Simulation summary

Formula, System, Functional, Remark, "Minimum removal energy over the sites sampled, any ligands coming from the surface [eV]"
"(100) surface of Si₀.₅Ge₀.₅, reconstructed p(2×2) with buckled dimers and initially bare, after adsorbing 3.3 O per square nanometre", "removal of one surface atom as Si(g), in-plane supercell area: 1.23 nm2", r2SCAN+rVV10, "not checked against measurements; a rebuilt layer, which a real surface needn't reach; an upper bound; one random arrangement of the alloy", 6.83